Calculated properties

CaAg2Ga2 (space group P4/nmm) by DFT (r2SCAN) -> permittivity at 633 nm (ε1) -18, permittivity at 633 nm (ε2) 11
SrCaPt (space group Pnma, no. 62) by DFT (r2SCAN) -> permittivity at 633 nm (ε1) -8.8, permittivity at 633 nm (ε2) 12
ZnPt2RhO6 (space group Cmmm, no. 65) by DFT (r2SCAN) -> permittivity at 633 nm (ε1) 10, permittivity at 633 nm (ε2) 5.3
Ba2PdZn6 (space group P-3m1) by DFT (r2SCAN) -> permittivity at 633 nm (ε1) -10, permittivity at 633 nm (ε2) 15